When L12 Pt3Cd is calculated with WC, the calculated band gap E_g is 0.00 eV.
When Al3P2As (No. 115) (at 1 gigapascals) is calculated with GFN1-xTB (tight binding), the mean atomic volume is 21.2 Å3/atom.
When NaLiCdO2 (sodium lithium cadmium oxide) (No. 156) ((11-20)-plane biaxial strain: +1.5%) is calculated with DFT (LDA) (remark: doubtful), the orientationally averaged electronic relative permittivity ε_r,∞ is 4.689 and the static refractive index n(0) averaged over directions is 2.165.
When AuInAt4 (No. 82) (fixed AgInAt4 cell) is calculated with DFT-PBEsol, the lowest zone-center optical phonon frequency (negative if imaginary) is 15.14 cm⁻¹.